{"formula": "Rb2TeBr6", "sg": "I4/m", "case": "(101) surface, 6.2 Å film", "xc": "TASK", "ionization potential (IP) [eV]": 6.38}
{"formula": "GaAl4As3Sb2", "sg": "I-4m2", "case": "(100) surface, 8.3 Å film", "xc": "HISS", "ionization potential (IP) [eV]": 5.61}
{"formula": "(001) GeSi3 surface", "sg": "Pmmn, #59", "case": "5.5 Å film, hydrogen-capped", "xc": "HSE06 hybrid DFT", "ionization potential (IP) [eV]": 5.73}
{"formula": "GaAl2As3", "sg": "Cmc21", "case": "(110) surface, 12.0 Å film", "xc": "r2SCAN meta-GGA", "ionization potential (IP) [eV]": 5.56}
{"formula": "K2TlPO4", "sg": "Imm2", "case": "(100) surface, 5.7 Å film", "xc": "r2SCAN meta-GGA", "ionization potential (IP) [eV]": 3.38}
{"formula": "Sn3S5Se", "sg": "P31m, #157", "case": "atomically thin sheet, 2 layers", "xc": "r²SCAN+D3(BJ)", "remark": "doubtful", "ionization potential (IP) [eV]": 6.76}
{"formula": "(010) Cd2HgSeTe2 surface", "sg": "Cmc21, #36", "case": "7.8 Å film", "xc": "r2SCAN meta-GGA", "ionization potential (IP) [eV]": 5.56}
{"formula": "K2HgTe2", "sg": "C2/m", "case": "(001) surface, 8.4 Å film", "xc": "DFT (PBEsol)", "ionization potential (IP) [eV]": 4.03}
{"formula": "(110) AcBr2I surface", "sg": "Cmcm, #63", "case": "8.9 Å film", "xc": "TASK", "ionization potential (IP) [eV]": 6.27}
{"formula": "(10-10) CdSnS2 surface", "sg": "P63mc, #186", "case": "14.1 Å film", "xc": "HISS", "remark": "doubtful: the cells may differ in a second way, such as a distortion that only some of them made, so their differences needn't come from the stated change", "ionization potential (IP) [eV]": 5.53}
{"formula": "(010) PbGe2F6 surface", "sg": "C2/m, #12", "case": "6.9 Å film", "xc": "HSE06 hybrid DFT", "remark": "doubtful: the cells may differ in a second way, such as a distortion that only some of them made, so their differences needn't come from the stated change", "ionization potential (IP) [eV]": 7.64}
{"formula": "(100) Fr2SnI4 surface", "sg": "I4/mmm, #139", "case": "6.1 Å film", "xc": "DFT (PBEsol)", "ionization potential (IP) [eV]": 4.69}